First-principles data

formula  symmetry  theory  result
monoclinic iron phosphate  P2₁/c  r2SCAN+U  electrons per atom (filled shells, Fe 3d) 5.6; band centre from the valence band top (filled shells, Fe 3d) -5.38 eV; electrons per atom (filled shells, P 3p) 1.0; band centre from the valence band top (filled shells, P 3p) -4.96 eV; electrons per atom (filled shells, O 2p) 5.1; band centre from the valence band top (filled shells, O 2p) -2.73 eV
Ba2GaBiO  P21/m  r2SCAN+rVV10  electrons per atom (filled shells, Bi 6s) 1.7; band centre from the valence band top (filled shells, Bi 6s) -10.47 eV; electrons per atom (filled shells, Bi 6p) 4.2; band centre from the valence band top (filled shells, Bi 6p) -1.79 eV; electrons per atom (filled shells, O 2p) 5.1; band centre from the valence band top (filled shells, O 2p) -4.00 eV
C₂₈H₃₂B₂N₈O₂S₄U  P1̄  r2SCAN+rVV10  electrons per atom (filled shells, U 5f) 2.7; band centre from the valence band top (filled shells, U 5f) -2.45 eV; electrons per atom (filled shells, B 2p) 1.9; band centre from the valence band top (filled shells, B 2p) -4.11 eV; electrons per atom (filled shells, C 2p) 2.8; band centre from the valence band top (filled shells, C 2p) -5.10 eV
Ga₅NiY  P4/mmm  DFT (r2SCAN)  electrons per atom (filled shells, Ga 4p) 2.0; band centre from the Fermi level (filled shells, Ga 4p) -3.83 eV
Ti2AuSn  I4/mmm  DFT (r2SCAN)  electrons per atom (filled shells, Sn 5p) 3.2; band centre from the Fermi level (filled shells, Sn 5p) -3.60 eV
MgIn12Bi3  P4/mmm  DFT (r2SCAN)  electrons per atom (filled shells, Bi 6p) 3.0; band centre from the Fermi level (filled shells, Bi 6p) -2.82 eV
TaV2W3Mo6  Cmmm  DFT (r2SCAN)  electrons per atom (filled shells, Mo 4d) 5.2; band centre from the Fermi level (filled shells, Mo 4d) -2.65 eV
Cr₃GaMn₂Se₈  R3̄m  DFT (r2SCAN)  electrons per atom (filled shells, Mn 3d) 5.3; band centre from the valence band top (filled shells, Mn 3d) -3.18 eV; electrons per atom (filled shells, Ga 4s) 1.1; band centre from the valence band top (filled shells, Ga 4s) -7.04 eV; electrons per atom (filled shells, Ga 4p) 1.7; electrons per atom (filled shells, Cr 3d) 4.7
BaLaMg6  Amm2  DFT (r2SCAN)  electrons per atom (filled shells, Ba 5p) 6.0; band centre from the Fermi level (filled shells, Ba 5p) -13.69 eV; electrons per atom (filled shells, La 5d) 3.2; band centre from the Fermi level (filled shells, La 5d) -0.97 eV; electrons per atom (filled shells, La 4f) 0.1; band centre from the Fermi level (filled shells, La 4f) -0.60 eV
Y3MoC3  Cmcm  DFT (r2SCAN)  electrons per atom (filled shells, Y 4d) 1.8; electrons per atom (filled shells, Mo 4d) 4.9; electrons per atom (filled shells, C 2p) 3.3; band centre from the Fermi level (filled shells, C 2p) -2.48 eV
CrIn₂GeSe₆  C2/c  r2SCAN+rVV10  electrons per atom (filled shells, In 5s) 1.0; band centre from the valence band top (filled shells, In 5s) -6.56 eV; electrons per atom (filled shells, In 5p) 1.6; electrons per atom (filled shells, Cr 3d) 4.7; band centre from the valence band top (filled shells, Cr 3d) -2.59 eV; electrons per atom (filled shells, Ge 4s) 1.6
LiTlTc2O8  C2/m  DFT (r2SCAN)  electrons per atom (filled shells, Tl 6s) 1.9; band centre from the valence band top (filled shells, Tl 6s) -1.91 eV; electrons per atom (filled shells, Tl 6p) 0.4; band centre from the valence band top (filled shells, Tl 6p) -3.08 eV; electrons per atom (filled shells, Tc 4d) 4.2; band centre from the valence band top (filled shells, Tc 4d) -4.62 eV
NpYNa₂Se₄  P2/m  r2SCAN+rVV10  electrons per atom (filled shells, Y 4d) 1.8; electrons per atom (filled shells, Np 6d) 2.0; electrons per atom (filled shells, Np 5f) 4.2; band centre from the valence band top (filled shells, Np 5f) -0.78 eV; electrons per atom (filled shells, Se 4p) 4.8; band centre from the valence band top (filled shells, Se 4p) -3.07 eV
InCu₂F₈  C2/m  DFT (r2SCAN)  electrons per atom (filled shells, F 2p) 5.6; band centre from the Fermi level (filled shells, F 2p) -3.28 eV
FrBrCl2  R-3m  r2SCAN+rVV10  electrons per atom (filled shells, Br 4p) 4.9; band centre from the valence band top (filled shells, Br 4p) -2.01 eV; electrons per atom (filled shells, Cl 3p) 5.4; band centre from the valence band top (filled shells, Cl 3p) -1.55 eV
C₆H₁₈I₂N₂  P2₁/c  r2SCAN+rVV10  electrons per atom (filled shells, C 2p) 3.0; band centre from the valence band top (filled shells, C 2p) -4.82 eV; electrons per atom (filled shells, H 1s) 0.6; band centre from the valence band top (filled shells, H 1s) -5.75 eV; electrons per atom (filled shells, N 2p) 3.9; band centre from the valence band top (filled shells, N 2p) -8.14 eV